According to PET-OMat-S (machine-learned potential), Sn2Hg2Se3Te (space group R3m) has a modulus of rigidity (Hill average) of 5.92 GPa, an isotropic Young's modulus in the Voigt–Reuss–Hill (VRH) scheme of 16.30 GPa, a Hill-averaged Poisson ratio of 0.378, a polycrystalline P-wave velocity of 2.195 km/s, an aggregate shear-wave velocity V$_{S}$ of 0.973 km/s and a Θ$_{D}$ (elastic) of 101.6 K.

At the PET-OMat-S (machine-learned potential) level, Nb3CrAl2B2 (space group P3m1) (on the lattice of Nb3CrAl2C2) shows a modulus of rigidity (Hill average) of 101.7 GPa, an isotropic Young's modulus in the Voigt–Reuss–Hill (VRH) scheme of 255.8 GPa, a second-order elastic constant C$_{11}$ of 283.4 GPa, a second-order elastic constant C$_{12}$ of 120.0 GPa, a second-order elastic constant C$_{13}$ of 122.2 GPa and a second-order elastic constant C$_{33}$ of 292.0 GPa.

According to LDA, Ba2NbIrO6 (space group Fm-3m) has a modulus of rigidity (Hill average) of 95.45 GPa, an isotropic Young's modulus in the Voigt–Reuss–Hill (VRH) scheme of 248.4 GPa, a second-order elastic constant C$_{11}$ of 395.4 GPa, a second-order elastic constant C$_{12}$ of 114.6 GPa and a second-order elastic constant C$_{44}$ of 73.38 GPa.

According to MACE-MPA-0 (machine-learned potential), IrRh$_{2}$CoAl$_{4}$ (space group R$\bar{3}$m, no. 166) has a modulus of rigidity (Hill average) of 104.2 GPa, an isotropic Young's modulus in the Voigt–Reuss–Hill (VRH) scheme of 268.1 GPa, a second-order elastic constant C$_{11}$ of 359.6 GPa, a second-order elastic constant C$_{12}$ of 138.2 GPa, a second-order elastic constant C$_{13}$ of 127.0 GPa and a second-order elastic constant C$_{33}$ of 376.8 GPa.

At the PET-MAD-S 1.6 (machine-learned potential) level, MgInF5 (space group Immm) shows a modulus of rigidity (Hill average) of 41.34 GPa, an isotropic Young's modulus in the Voigt–Reuss–Hill (VRH) scheme of 107.0 GPa, a Hill-averaged Poisson ratio of 0.294, a polycrystalline P-wave velocity of 5.899 km/s, an aggregate shear-wave velocity V$_{S}$ of 3.187 km/s and a Θ$_{D}$ (elastic) of 443.1 K.

According to PET-OMat-S (machine-learned potential), NiPtAl$_{12}$ (space group P$\bar{1}$, no. 2) has a modulus of rigidity (Hill average) of 29.57 GPa, an isotropic Young's modulus in the Voigt–Reuss–Hill (VRH) scheme of 80.26 GPa, a Hill-averaged Poisson ratio of 0.357, a polycrystalline P-wave velocity of 5.481 km/s, an aggregate shear-wave velocity V$_{S}$ of 2.583 km/s and a Θ$_{D}$ (elastic) of 347.4 K.

According to PBEsol, Ga4B3N7 (space group R3m) has a modulus of rigidity (Hill average) of 106.8 GPa, an isotropic Young's modulus in the Voigt–Reuss–Hill (VRH) scheme of 278.1 GPa, a second-order elastic constant C$_{11}$ of 339.1 GPa, a second-order elastic constant C$_{12}$ of 198.6 GPa and a second-order elastic constant C$_{13}$ of 111.4 GPa.

At the MACE-MPA-0 (machine-learned potential) level, KRuF$_{2}$Cl$_{2}$ (space group P4/mmm, no. 123) shows a modulus of rigidity (Hill average) of 22.33 GPa, an isotropic Young's modulus in the Voigt–Reuss–Hill (VRH) scheme of 58.16 GPa, a second-order elastic constant C$_{11}$ of 143.9 GPa, a second-order elastic constant C$_{12}$ of 15.44 GPa, a second-order elastic constant C$_{13}$ of 13.05 GPa and a second-order elastic constant C$_{33}$ of 84.20 GPa.

According to MACE-MPA-0 (machine-learned potential), FeCu$_{12}$In$_{3}$ (space group P4/mmm, no. 123) has a modulus of rigidity (Hill average) of 40.67 GPa, an isotropic Young's modulus in the Voigt–Reuss–Hill (VRH) scheme of 109.2 GPa, a second-order elastic constant C$_{11}$ of 152.3 GPa, a second-order elastic constant C$_{12}$ of 89.06 GPa, a second-order elastic constant C$_{13}$ of 103.7 GPa and a second-order elastic constant C$_{33}$ of 138.5 GPa.

At the PET-OMat-S (machine-learned potential) level, LiMgLa$_{2}$Ir$_{2}$Si$_{4}$ (space group C222, no. 21) shows a modulus of rigidity (Hill average) of 57.81 GPa, an isotropic Young's modulus in the Voigt–Reuss–Hill (VRH) scheme of 147.3 GPa, a Hill-averaged Poisson ratio of 0.274, a polycrystalline P-wave velocity of 5.043 km/s, an aggregate shear-wave velocity V$_{S}$ of 2.813 km/s and a Θ$_{D}$ (elastic) of 353.8 K.

According to MACE-MPA-0 (machine-learned potential), LaTlS$_{2}$ (space group Imma, no. 74) has a modulus of rigidity (Hill average) of 18.37 GPa, an isotropic Young's modulus in the Voigt–Reuss–Hill (VRH) scheme of 48.42 GPa, a maximum zone-centre phonon frequency ω$_{max}$ of the modelled cell of 254.3 cm⁻¹, an energy relative to the R$\bar{3}$m ordering of 120.7 meV atom⁻¹, a Hill-averaged Poisson ratio of 0.318 and a polycrystalline P-wave velocity of 3.394 km/s.

At the PET-OMat-S (machine-learned potential) level, LuCuCoP$_{2}$ (space group I$\bar{4}$m2, no. 119) shows a modulus of rigidity (Hill average) of 62.62 GPa, an isotropic Young's modulus in the Voigt–Reuss–Hill (VRH) scheme of 163.9 GPa, a second-order elastic constant C$_{11}$ of 237.1 GPa, a second-order elastic constant C$_{12}$ of 70.55 GPa, a second-order elastic constant C$_{13}$ of 114.9 GPa and a second-order elastic constant C$_{33}$ of 214.0 GPa.

At the PET-OMat-S (machine-learned potential) level, GeIrSi (space group Pnma, no. 62) shows a modulus of rigidity (Hill average) of 45.77 GPa, an isotropic Young's modulus in the Voigt–Reuss–Hill (VRH) scheme of 124.8 GPa, a Hill-averaged Poisson ratio of 0.363, a polycrystalline P-wave velocity of 4.558 km/s, an aggregate shear-wave velocity V$_{S}$ of 2.112 km/s and a Θ$_{D}$ (elastic) of 282.2 K.

According to r2SCAN, LaNi2TaO6 (space group R3) has a modulus of rigidity (Hill average) of 60.62 GPa, an isotropic Young's modulus in the Voigt–Reuss–Hill (VRH) scheme of 159.9 GPa, a second-order elastic constant C$_{11}$ of 252.7 GPa, a second-order elastic constant C$_{12}$ of 127.8 GPa and a second-order elastic constant C$_{13}$ of 97.81 GPa.

At the PET-MAD-S 1.6 (machine-learned potential) level, Cd$_{3}$Zn$_{2}$S$_{2}$Te$_{3}$ (space group Imm2, no. 44) shows a modulus of rigidity (Hill average) of 18.68 GPa, an isotropic Young's modulus in the Voigt–Reuss–Hill (VRH) scheme of 49.73 GPa, a Hill-averaged Poisson ratio of 0.331, a polycrystalline P-wave velocity of 3.708 km/s, an aggregate shear-wave velocity V$_{S}$ of 1.863 km/s and a Θ$_{D}$ (elastic) of 204.3 K.

At the EAM (force field) level, FePt$_{2}$Ni$_{8}$ (space group C2/m, no. 12) shows a modulus of rigidity (Hill average) of 68.15 GPa, an isotropic Young's modulus in the Voigt–Reuss–Hill (VRH) scheme of 182.3 GPa, a Hill-averaged Poisson ratio of 0.338, a polycrystalline P-wave velocity of 4.776 km/s, an aggregate shear-wave velocity V$_{S}$ of 2.364 km/s and a Θ$_{D}$ (elastic) of 351.7 K.